Calculated properties

Task: estimate the r²SCAN result for the (0001) hcp Re/(110) bcc W heterojunction (sequence from the lowest layer up, 15:14 near-coincidence of surface cells, strains within 0.7%, 11° rotation between one crystal's close-packed rows and the next's) (remark: an idealized interface).
Answer: net sheet charge density of the lower Re (Bader partitioning) -2.7 e/nm² and Bader charge transfer per unit area, top W (positive when this W donates electrons) 2.7 e/nm²